The band of the Zr-O stretch of OH bonded to Zr (mixed with the motion of the slab's own bonds; one mode per cell) at the reacting site after the step Zr-O-H* + HfCl4 → Zr-O-HfCl3* + HCl (earlier: ZrCl4 binds at O-H and loses Cl as HCl, then H2O replaces the grafted group's Cl with OH, releasing HCl (three times)) on α-cristobalite SiO2(101) with 4.9 single silanols per nm² (1.6 nm² cell) was studied in r²SCAN+rVV10 (remark: the product may have lower forms), where its average length of the stretching bonds equals 1.974 Å and its longitudinal interatomic force constant (Cartesian IFC) of the bond equals 17.9 eV/Å².
A Te–vacancy defect pair (TeSi–VSi) in Si (most stable configuration of each charge state) was studied in DD-r²SCAN (remark: the spin is unsure), where its relaxation volume ΔV_rel of the 0 charge state equals -2.9 Å^3, its biaxial strain coefficient of the formation energy, (001) plane, tensile strain positive, charge state q = 0 equals 23 meV/%, its lowest slope of formation energy vs. tensile strain among defect orientations, uniaxial stress along [110], charge 0 equals -11 meV/% and its highest slope of formation energy vs. tensile strain among defect orientations, uniaxial stress along [110], charge 0 equals 32 meV/%.
A N–Ti defect pair (NO–TiHf) in monoclinic HfO2 (charge +2, spin 1/2, on the O site with 3 Hf at a mean 2.08 Å, about C1 symmetry, nucleus: O with 3 Hf at 2.04 to 2.12 Å, 2.8 Å from the atom with the most spin) was studied in HSE06, where its atomic p spin population ρp (PAW sphere) equals 0.014 electrons.
Within LDA, Sn-alloyed polar Pca2₁ HfO2 with Sn on 6.25% of cation sites ((001) layer under equibiaxial strain of -2%, one Hf30Sn2O64 special quasi-random cell, domain-wall-free polarization reversal through the tetragonal phase) (remark: not checked against measurements) is found to have a polarization switching barrier of 77.3 meV per formula unit, an end-point energy difference of the switching path (final minus initial) at fixed dopant arrangement of 0.6 meV per formula unit and a Ps = ΔP/2 along the c axis of 61.2 μC cm⁻².
Ordered Cr-for-Mo substitution (1 per 16 Mo sites) in Mo (Im-3m) (Mo15Cr (Pm-3m), neutral cell, [100] uniaxial tension with lateral and shear stresses relaxed) was studied in RPBE (remark: not checked against measurements; earlier instabilities weren't tested), where its ideal tensile strength (first maximum of the true stress) equals 26.3 GPa, its engineering strain at the peak of the tensile stress–strain curve equals 12.5 % and its relative change in theoretical tensile strength σth vs. the pure host equals -4.1 %.
Within r²SCAN+rVV10 on rev-vdW-DF2 geometries, an ordered monolayer of the thiol C8H18S (R-SH → RS* + ½ H2, R = octyl) on bare TiC(100) (3.57 molecules per nm², 1 per cell) (remark: this kind of calculation missed its lab check; such changes were mostly too negative) is found to have a coating-induced work function change of -1.89 eV.
Within r²SCAN+rVV10//rev-vdW-DF2, the reaction Ni(dmap)2* → Ni(CH3N(CH3)CH2C(CH3)O)(dmap)* + H* on Al/Ni-terminated NiAl(110) precovered with 12.2 Al per nm² (1.64 nm² cell, dmap: 1-dimethylamino-2-propoxide) (remark: the same calculation in rev-vdW-DF2 missed its lab check on clean surfaces' barriers; only an estimate, as no saddle converged; further bonds break past the saddle) is found to have a reaction barrier measured from the adsorbed reactant of 1.60 eV and a transition-state energy relative to the gas-phase reactant of -1.19 eV.
Within DD-RSH-CAM, K on Y's site in cubic Y2O3 (Ia-3) (on the 8a site with 6 O neighbours at a mean 2.28 Å) (remark: a charge may not be stable; the host's gap may be too wide) is found to have an ε(0/1−) − Ev of 2.24 eV, an Ec − ε(0/1−) of 4.84 eV, an ε(1−/2−) − Ev of 2.46 eV and an Ec − ε(1−/2−) of 4.62 eV.
Within HSE06 (partly with r²SCAN force constants) + T-matrix and Boltzmann transport, a substitutional Ca atom (CaC) in cubic diamond (C) (charge state +2, 2 unpaired electrons, free-carrier scattering neglected, defect concentration 1 × 10²⁰ cm⁻³) (remark: the same calculation in r2SCAN missed its lab check on dopants that give free carriers; leaves out scattering by the defect's spin or reorientation; rough, as its spin state depends on the k-points) is found to have a ⟨τph-def⁻¹⟩ at 4 THz of 170 ns⁻¹, a ⟨τph-def⁻¹⟩ at 6 THz of 180 ns⁻¹, a ⟨τph-def⁻¹⟩ at 8 THz of 32 ns⁻¹, a ⟨τph-def⁻¹⟩ at 12 THz of 70 ns⁻¹, a ⟨τph-def⁻¹⟩ at 16 THz of 170 ns⁻¹ and a ⟨τph-def⁻¹⟩ at 24 THz of 150 ns⁻¹.
F on As's site in luzonite Ga3AlAs4 (P-43m) (an ordered alloy, with the pure elements as reservoirs) was studied in r²SCAN with HSE06 band edges (remark: not checked against measurements), where its energy of defect formation with the Fermi level at the gap centre equals -1.24 eV and its favored charge state for the Fermi level at the gap center equals 0.00 e.
(0001)-oriented wurtzite AlN between shorted (111)-oriented aluminum electrodes (8 cation planes thick, fcc Al strained to fit the film, abrupt single-domain model, polarized from bottom to top, with one N vacancy in the layer of cation plane 2 from the bottom, one per 58 Å², neutral cell, planes counted from the interface that the polarization points away from) was studied in r²SCAN+rVV10 (remark: not checked against measurements; an electrode reconstructed), where its layer-averaged cation Bader charge (cation layer 7) equals 2.40 e and its layer-averaged cation Bader charge (cation layer 8) equals 2.11 e.
Within HSE06, Cr replacing B (CrB) in zinc-blende BN (charge -1, spin 2, about Cs symmetry, nucleus: B with 4 N at 1.49 to 1.59 Å, 2.6 Å from the atom with the most spin, mean of 4 alike) (remark: in a test radical the isotropic part was over 25% off the all-electron value) is found to have an isotropic ¹¹B hyperfine coupling constant of 2.72 MHz and a ¹¹B anisotropic hyperfine constant b (A∥ = a + 2b) of 1.24 MHz.